{"formula": "RbAuS₂", "sg": "Pmmm", "case": "in the KAuS₂ lattice", "xc": "r2SCAN", "mean distance to the nearest neighbour [Å]": 2.600, "mean distance from the Rb site to its 14 nearest neighbours [Å]": 3.567}
{"formula": "Au₃Ag₂In", "sg": "P6̄m2", "case": "[112̄0]–[0001] shear strain: +1.5%", "xc": "r2SCAN", "mean distance to the nearest neighbour [Å]": 2.882, "shortest distance from In to its first shell of neighbours [Å]": 2.958, "longest distance from In to its first shell of neighbours [Å]": 3.003}
{"formula": "zinc-blende BP", "sg": "F-43m", "case": "+4.5% shear strain between [110] and [001]", "xc": "HSE06", "mean distance to the nearest neighbour [Å]": 1.932, "shortest distance from B to its first shell of neighbours [Å]": 1.932, "longest distance from B to its first shell of neighbours [Å]": 1.987}
{"formula": "SrTaP₂O₈", "sg": "C2/m", "case": "in the SrVP₂O₈ lattice", "xc": "r2SCAN", "mean distance to the nearest neighbour [Å]": 1.645, "mean distance from the Ta site to its 6 nearest neighbours [Å]": 2.021}
{"formula": "InAl₂N₃", "sg": "I4̄m2", "case": "under biaxial strain of +1% in the (001) plane, other dimensions fixed", "xc": "r2SCAN", "mean distance to the nearest neighbour [Å]": 1.959, "shortest distance from In to its first shell of neighbours [Å]": 2.148, "longest distance from In to its first shell of neighbours [Å]": 2.148}
{"formula": "ordered Ga₀.₅Al₀.₅As", "sg": "P3m1", "case": "under biaxial strain of +1.5% in the (0001) plane, other dimensions fixed", "xc": "r2SCAN", "mean distance to the nearest neighbour [Å]": 2.478, "shortest distance from Al to its first shell of neighbours [Å]": 2.477, "longest distance from Al to its first shell of neighbours [Å]": 2.481}
{"formula": "AuGaTe2", "sg": "I-42d", "case": "on the lattice of AgGaTe2", "xc": "r2SCAN", "mean distance to the nearest neighbour [Å]": 2.694, "mean distance from the Au site to its 4 nearest neighbours [Å]": 2.753}
{"formula": "Cd2Sn2As2BiSb", "sg": "C2", "case": "+2.4% uniaxial strain along [100], other dimensions held", "xc": "r2SCAN", "mean distance to the nearest neighbour [Å]": 2.730, "shortest distance from Bi to its first shell of neighbours [Å]": 2.906, "longest distance from Bi to its first shell of neighbours [Å]": 2.912}
{"formula": "NaGeH", "sg": "P2₁/m", "case": "in the NaSnH lattice", "xc": "r2SCAN", "mean distance to the nearest neighbour [Å]": 1.927, "mean distance from the Ge site to its first shell of neighbours [Å]": 1.624}
{"formula": "HfNb₂Au₉", "sg": "P3̄m1", "xc": "r2SCAN", "remark": "doubtful: two programs disagree under PBEsol", "mean distance to the nearest neighbour [Å]": 2.924, "lattice constant c [Å]": 7.173}
{"formula": "Lu₂In₂S", "sg": "R3̄m", "case": "in the Sc₂In₂S lattice", "xc": "PBEsol", "mean distance to the nearest neighbour [Å]": 2.607, "mean distance from the Lu site to its 3 nearest neighbours [Å]": 2.543}
{"formula": "cubic perovskite CsCaBr3", "sg": "Pm-3m", "case": "+1% uniaxial strain along [001], other dimensions held", "xc": "r2SCAN", "mean distance to the nearest neighbour [Å]": 3.099, "shortest distance from Ca to its first shell of neighbours [Å]": 2.856, "longest distance from Ca to its first shell of neighbours [Å]": 2.885}
{"formula": "Au3CuAg2", "sg": "C2/m", "case": "+3% uniaxial strain along [010], other dimensions held", "xc": "r2SCAN", "mean distance to the nearest neighbour [Å]": 2.840, "shortest distance from Au to its first shell of neighbours [Å]": 2.826, "longest distance from Au to its first shell of neighbours [Å]": 2.944}
{"formula": "MoS₂", "sg": "R3m", "case": "in the MoSe₂ lattice", "xc": "r²SCAN+rVV10", "mean distance to the nearest neighbour [Å]": 2.440, "mean distance from the S site to its 3 nearest neighbours [Å]": 2.440}
{"formula": "Ba₆Sr₂MgCa₃", "sg": "Imm2", "case": "under uniaxial strain of +1.5% in the [100] direction, other dimensions fixed", "xc": "r2SCAN", "mean distance to the nearest neighbour [Å]": 3.964, "shortest distance from Mg to its first shell of neighbours [Å]": 3.796, "longest distance from Mg to its first shell of neighbours [Å]": 4.093}
{"formula": "PdSiS₃", "sg": "C2/m", "case": "under uniaxial strain of -2.25% in the [010] direction, other dimensions fixed", "xc": "r²SCAN+rVV10", "mean distance to the nearest neighbour [Å]": 2.174, "shortest distance from Si to its first shell of neighbours [Å]": 2.135, "longest distance from Si to its first shell of neighbours [Å]": 2.140}